crystal; space group; theory; result
Li3PtSi; R3m; GGA-PBE; "frequency of the lowest-lying optic mode at the zone centre 187 cm^-1; highest zone-centre vibrational wavenumber excluding the longitudinal-optical (LO) shift 479 cm^-1"
VO2F; Cc, monoclinic; r2SCAN+rVV10; "frequency of the lowest-lying optic mode at the zone centre 102 cm^-1; highest Γ-point phonon frequency including LO–TO splitting 1048 cm^-1"
Cu2SiSe3; Cc; r2SCAN+rVV10; "frequency of the lowest-lying optic mode at the zone centre 52 cm^-1; highest Γ-point phonon frequency including LO–TO splitting 449 cm^-1"
Pb2SnBrF5; P4mm; r2SCAN+rVV10; "frequency of the lowest-lying optic mode at the zone centre -38 cm^-1; highest Γ-point phonon frequency including LO–TO splitting 411 cm^-1"
Hf3Hg2B4; P-3m1, trigonal; r2SCAN+rVV10; "frequency of the lowest-lying optic mode at the zone centre 45 cm^-1; highest zone-centre vibrational wavenumber excluding the longitudinal-optical (LO) shift 783 cm^-1"
LiAgSn2Te3; R3m, rhombohedral; r2SCAN+rVV10; "frequency of the lowest-lying optic mode at the zone centre 35 cm^-1; highest Γ-point phonon frequency including LO–TO splitting 310 cm^-1"
CsBi3Se5; Pnma, orthorhombic; r2SCAN+rVV10; "frequency of the lowest-lying optic mode at the zone centre 17 cm^-1; highest Γ-point phonon frequency including LO–TO splitting 200 cm^-1; average frequency ω_avg of the polar lattice vibrations 73 cm^-1"
Al2SeS4; I4/m, tetragonal; r2SCAN+rVV10; "frequency of the lowest-lying optic mode at the zone centre 115 cm^-1; highest Γ-point phonon frequency including LO–TO splitting 512 cm^-1"